Calculated properties

RPBE//r2SCAN+rVV10 gives the reaction O-Mn(EtCp)* + H2 → O-MnH* + EtCpH (co-reactant's ligand exchange; following O-H* + Mn(EtCp)2 → O-Mn(EtCp)* + EtCpH; the grafted Mn is bonded to one O and one OH of the surface) on α-cristobalite SiO2(101) with 4.9 single silanols per nm² (1.63 nm² cell) (remark: not checked against measurements) an adsorption energy before reaction (negative if bound) of 0.12 eV, an E_rxn (separated products vs. separated reactants) of 0.61 eV, a ΔE_rxn from the separated reactants to the adsorbed products, prior to desorption of 0.51 eV and a product desorption energy of 0.10 eV.
rev-vdW-DF2//r2SCAN+rVV10 predicts that the reaction SiH2Cl2 → SiH2Cl* + Cl* (dissociative adsorption) on bare Re(0001) (1.05 nm² cell) (remark: not checked against measurements) has an adsorption energy before reaction (negative if bound) of -2.54 eV and an energy of reaction, from isolated reactants to product of -3.05 eV.
HSE06-D3(BJ)//r2SCAN+rVV10 with a ωB97M-V cluster correction gives the etch step (*Si)2SiI2 + I(g) → (*Si)SiI3 + *Si• (I• breaking the Si-Si back bond; once the site has reacted with 1 HI) on Si(100) 2×1 with both atoms of every dimer bearing one H (surface area of 1.18 nm² per cell) (remark: not checked against measurements; without the halogen atom's spin-orbit coupling) an adsorption energy before reaction (negative if bound) of -0.46 eV.
ωB97M-V//r2SCAN+rVV10 gives the reaction AsH2C(CH3)3(g) + CH3* → AsHC(CH3)3* + CH4(g) (exchange with a surface group; the molecule's H atom bonds to the surface group's C atom, and the rest of the molecule stays on the surface) at a surface In atom on otherwise clean InP(110) surface (neighbouring P site occupied by H, cell area 1.47 nm²) (remark: not checked against measurements) an adsorption energy before reaction (negative if bound) of -1.15 eV, an E_rxn (separated products vs. separated reactants) of -1.12 eV, a ΔE_rxn from the separated reactants to the adsorbed products, prior to desorption of -1.41 eV and a product desorption energy of 0.29 eV.
RPBE//r2SCAN+rVV10 gives the reaction N-H* + As(NMe2)3 → N-As(NMe2)2* + HNMe2 (first ligand exchange) on (0001) surface of β-Si3N4 covered with NH2 (6.0 nm⁻²) and NH (6.0 nm⁻²) (in-plane supercell area of 1.50 nm²) (remark: not checked against measurements) a reactant adsorption energy (negative if bound) of 0.50 eV, an energy of reaction ΔE_r (reactants and products both separated) of 0.28 eV and an energy of the adsorbed products relative to the separated reactants, prior to desorption of 2.02 eV.
HSE06-D3(BJ)//r2SCAN+rVV10 predicts that the reaction O-H* + Sn(tBu)(NMe2)3 → O-Sn(tBu)(NMe2)2* + HNMe2 (first ligand exchange) on amorphous InGaZnO4 with a surface OH density of 6.9 nm⁻² (in-plane supercell area of 1.16 nm²) (remark: not checked against measurements; one patch of a glass that a learned potential made) has a reactant adsorption energy (negative if bound) of -1.77 eV, an energy of reaction ΔE_r (reactants and products both separated) of -1.62 eV, a reaction energy from separated reactants to separated products at the most favorable site found of -2.14 eV, an energy of the adsorbed products relative to the separated reactants, prior to desorption of -2.23 eV and a gaseous product desorption energy of 0.61 eV.
r2SCAN+rVV10 gives the etch step NF3(g) → F (on 1 Ga) + NF2 (on 1 P) (NF3 breaking its N-F bond) on clean GaP(110) (surface area of 1.25 nm² per cell) (remark: not checked against measurements) an adsorption energy before reaction (negative if bound) of -0.26 eV and a reaction energy referenced to the separated reactants of -2.34 eV.
rev-vdW-DF2//r2SCAN+rVV10 gives the reaction O-H* + AlCl3 → O-AlCl2* + HCl (first ligand exchange) on hydroxylated anatase TiO2(001) (4.7 terminal OH nm⁻²) (A = 1.28 nm² per surface cell) (remark: not checked against measurements) an adsorption energy before reaction (negative if bound) of -2.00 eV, an E_rxn (separated products vs. separated reactants) of -1.45 eV, a ΔE_rxn from the separated reactants to the adsorbed products, prior to desorption of -1.72 eV and a product desorption energy of 0.27 eV.
RPBE//r2SCAN+rVV10 gives the reaction O-H* + SiH3(NiPr2) → O-SiH3* + HNiPr2 (first ligand exchange) on chlorinated α-Al2O3(0001) with terminal Cl at 5.1 nm⁻² and bridging OH at 5.1 nm⁻² (A = 1.37 nm² per surface cell) (remark: not checked against measurements) an adsorption energy before reaction (negative if bound) of 0.29 eV, an E_rxn (separated products vs. separated reactants) of 0.87 eV and a reaction energy at the most stable site found, from separated reactants to separated products of 0.82 eV.
rev-vdW-DF2//r2SCAN+rVV10 gives the etch step *GaF + *NH + HF(g) → *GaF-F + *NH-H (HF splitting its H-F bond over GaF and NH) on GaN(10-10), with one F on each top Ga and one H on each top N (0.99 nm² cell) (remark: not checked against measurements) a reactant adsorption energy (negative if bound) of -0.52 eV and a ΔE_rxn from isolated reactants to product of 0.89 eV.
r2SCAN+rVV10 predicts that the reaction SiH4(g) → SiH3* + H* (dissociative adsorption) at two atoms of one trimer (bare As and bare As) on clean GaAs(111)B-2×2 (1.66 nm² cell) (remark: not checked against measurements) has an adsorption energy before reaction (negative if bound) of -0.24 eV.
RPBE//r2SCAN+rVV10 gives the ligand transfer F* + SiBr4 → Br* + SiFBr3, which hands Br to a top Zr atom (originally bonded to 6 F) on (-111) crystal plane of beta-phase ZrF4, as a surface (surface area of 1.80 nm² per cell) (remark: not checked against measurements) an adsorption energy before reaction (negative if bound) of 0.40 eV, a reaction energy at infinite separation of both reactants and products of -0.08 eV, a ΔE_rxn (separated reactants → adsorbed products, before desorption) of 0.28 eV and an E_des of the gaseous product of -0.37 eV.
HSE06-D3(BJ)//r2SCAN+rVV10 with a CCSD(T) cluster correction predicts that the reaction H(g) + NH2* → NH* + H2(g) (abstraction by a radical) at a surface C atom on otherwise H-covered diamond(110) (a neighbouring C bears H, 1.07 nm² cell) (remark: not checked against measurements) has an adsorption energy before reaction (negative if bound) of 0.01 eV, an E_rxn (separated products vs. separated reactants) of -0.36 eV, a ΔE_rxn from the separated reactants to the adsorbed products, prior to desorption of -0.42 eV and a product desorption energy of 0.06 eV.
HSE06-D3(BJ)//r2SCAN+rVV10 with a ωB97M-V cluster correction gives the etch step Br2(g) → Br (held as an anion, near the surface but with no covalent bond to it) + Br (on the site's own Ge and its neighbour Ge), with the surface's Ge-Ge (the named bond) parted (the first reaction of Br2 near the Ge-Ge chain bond of (*Ge)(*GeH)2GeBr) on Ge(110) capped by a monolayer of H, one on each topmost Ge (surface area of 1.36 nm² per cell) (remark: not checked against measurements) an adsorption energy before reaction (negative if bound) of -0.30 eV and a reaction energy referenced to the separated reactants of 0.59 eV.
ωB97M-V//r2SCAN+rVV10 predicts that the ligand transfer F* + AlCl(CH3)2 → Cl* + AlF(CH3)2, which hands Cl to the added Zn atom (originally bonded to 5 F) on ZnF2(110) with one added ZnF2 unit (1.65 nm² cell) (remark: not checked against measurements) has an adsorption energy before reaction (negative if bound) of -2.37 eV, a ΔE_rxn (separated reactants → adsorbed products, before desorption) of -2.42 eV and a ΔE_r between separated reactants and separated products, surface in its lowest-lying structure found of -0.64 eV.
r2SCAN+rVV10 gives the reaction O-H* + ZrCp(NMe2)3 → O-Zr(C5H5)(NMe2)2* + HNMe2 (first ligand exchange) on hydroxylated beta-Ga2O3 (010) surface with 5.8 terminal and 5.8 bridging OH groups per square nanometre (A = 1.37 nm² per surface cell) (remark: not checked against measurements) an adsorption energy before reaction (negative if bound) of -1.28 eV, an E_rxn (separated products vs. separated reactants) of -1.48 eV, a reaction energy at the most stable site found, from separated reactants to separated products of -2.05 eV, a ΔE_rxn from the separated reactants to the adsorbed products, prior to desorption of -1.78 eV and a product desorption energy of 0.31 eV.
RPBE//r2SCAN+rVV10 gives the ligand transfer F* + Hhfac → hfac* + HF, which hands hfac to the added Al atom (originally bonded to 5 F) on α-AlF3(01-12) with one extra AlF3 formula unit (surface area of 1.92 nm² per cell) (remark: not checked against measurements) an adsorption energy before reaction (negative if bound) of -0.26 eV, a ΔE_rxn (separated reactants → adsorbed products, before desorption) of 1.78 eV and a ΔE_r between separated reactants and separated products, surface in its lowest-lying structure found of 0.69 eV.
rev-vdW-DF2//r2SCAN+rVV10 predicts that the reaction SiCl3CH3(g) → SiCl2CH3* + Cl* (dissociative adsorption) at the two atoms of one dimer (bare Si and bare Si) on otherwise H-covered 3C-SiC(001)-2×1 (1.52 nm² cell) (remark: not checked against measurements) has an adsorption energy before reaction (negative if bound) of -0.51 eV and an energy of reaction, from isolated reactants to product of -2.55 eV.
HSE06-D3(BJ)//r2SCAN+rVV10 with a ωB97M-V cluster correction predicts that the reaction GeH3SiH3(g) + H* → SiH3* + GeH4(g) (exchange with a surface group; the molecule's Si atom gives one of its own H atoms to the leaving group, and takes the surface's) at a surface Ge atom next to Si on H-passivated Si(001)-2×1 (in-plane supercell area of 2.36 nm²) (remark: not checked against measurements) has a reactant adsorption energy (negative if bound) of -0.50 eV, an energy of reaction ΔE_r (reactants and products both separated) of -0.34 eV, an energy of the adsorbed products relative to the separated reactants, prior to desorption of -0.55 eV and a gaseous product desorption energy of 0.21 eV.
RPBE//r2SCAN+rVV10 gives the etch step NF3(g) → 2 F (each on 2 Ni) + NF (on 4 Ni) (NF3 breaking its N-F bond) on bare Ni(100) (0.96 nm² cell) (remark: not checked against measurements) an adsorption energy before reaction (negative if bound) of 0.18 eV and a reaction energy referenced to the separated reactants of -5.09 eV.
rev-vdW-DF2//r2SCAN+rVV10 predicts that the reaction O-Sn(OMe)3* + H2O → O-Sn(OH)(OMe)2* + MeOH (co-reactant's ligand exchange; following O-H* + Sn(OMe)4 → O-Sn(OMe)3* + MeOH; the grafted Sn is bonded to one O and one OH of the surface) on hydroxylated wz-ZnO(0001) with 5.6 bridging OH per nm² (A = 1.08 nm² per surface cell) (remark: not checked against measurements; the polar slab has an unscreened field) has an adsorption energy before reaction (negative if bound) of -1.19 eV, an E_rxn (separated products vs. separated reactants) of -0.02 eV, a ΔE_rxn from the separated reactants to the adsorbed products, prior to desorption of -0.58 eV and a product desorption energy of 0.55 eV.
rev-vdW-DF2//r2SCAN+rVV10 gives the reaction O-H* + Ta(NMe2)5 → O-Ta(NMe2)4* + HNMe2 (first ligand exchange) on hydroxylated m-HfO2(001) with 7.6 bridging OH groups per nm² (A = 1.06 nm² per surface cell) (remark: not checked against measurements) an adsorption energy before reaction (negative if bound) of -0.91 eV, an E_rxn (separated products vs. separated reactants) of -0.68 eV, a reaction energy at the most stable site found, from separated reactants to separated products of -1.17 eV, a ΔE_rxn from the separated reactants to the adsorbed products, prior to desorption of -0.77 eV and a product desorption energy of 0.09 eV.
HSE06-D3(BJ)//r2SCAN+rVV10 gives the etch step *GaBr2 + HBr(g) → *GaBr2-Br + H (on 1 As), where Br is shared with In (HBr splitting its H-Br bond; once the site has reacted with 2 HBr) on clean In0.5Ga0.5As(110) surface (simulation cell of 1.46 nm²) (remark: not checked against measurements; the alloy is an ordered stand-in) a reactant adsorption energy (negative if bound) of -0.53 eV and a ΔE_rxn from isolated reactants to product of -0.92 eV.
r2SCAN+rVV10 gives the reaction O-GaCl2* + H2O → O-GaCl(OH)* + HCl (co-reactant's ligand exchange; following O-H* + GaCl3 → O-GaCl2* + HCl; the grafted Ga is bonded to one O and one OH of the surface) on hydroxylated bixbyite In2O3(111) with 3.4 bridging OH/nm² (A = 1.78 nm² per surface cell) (remark: not checked against measurements) an adsorption energy before reaction (negative if bound) of -1.14 eV, an E_rxn (separated products vs. separated reactants) of 0.63 eV, a ΔE_rxn from the separated reactants to the adsorbed products, prior to desorption of 0.15 eV and a product desorption energy of 0.48 eV.